Calculated properties

At the r²SCAN level, AgCuAl2S4 in I-42m shows a mean electron effective mass of 0.25 m_e.

At the PBEsol level, BaSr₂MgTe₄ in P1̄ shows a mean electron effective mass of 0.22 m_e.

According to r²SCAN, a two-dimensional crystal of Mo₂S₂SeTe (+0.8% in-plane biaxial strain) has a mean electron effective mass of 0.50 m_e.

According to HSE06, Mg6Te5Se in C2/m (-1.2% uniaxial strain along [010]) (remark: doubtful) has a mean electron effective mass of 0.23 m_e.

At the optB88-vdW level, Ag3NbSe2Te2 in Fmm2 shows a mean electron effective mass of 0.61 m_e.

At the r²SCAN level, Zn2InPN4 in I-4 shows a mean electron effective mass of 0.26 m_e.

According to r²SCAN, SbGaO2Se in P4mm has a mean electron effective mass of 0.32 m_e.

At the PBEsol level, Cs₅AuO₂Se in P4/mmm (in the unit cell of Cs₅AuO₂Te) shows a mean electron effective mass of 0.56 m_e.

At the PBEsol level, Mg₃Hg₂SeTe₄ in R3m (+2% (0001) biaxial strain) shows a mean electron effective mass of 0.04 m_e.

According to r²SCAN, moganite (SiO2) in C2/c has a mean electron effective mass of 0.50 m_e. Experimentally, SiO2 (amorphous) has an electron mass of 0.5 m_e (film, tunnelling effective mass, thermally grown thin oxide, Fowler-Nordheim tunnelling).

According to r²SCAN, CsGeH in P2₁/m has a mean electron effective mass of 0.21 m_e.

At the HSE06 level, Mg₂SeS in P4̄m2 shows a mean electron effective mass of 0.25 m_e.

At the HSE06 level, RbYBiH in R3m (remark: doubtful) shows a mean electron effective mass of 1.48 m_e.

At the SCAN+rVV10 level, Rb₂KNF₆ in Fm3̄m shows a mean electron effective mass of 1.93 m_e.

At the PBEsol level, Cs₃Rb₂CuSbAs in R3m shows a mean electron effective mass of 0.20 m_e.

According to LDA, C₁₄H₈N₂Se₃ in Pca2₁ (at p = 2 GPa) has a mean electron effective mass of 2.63 m_e.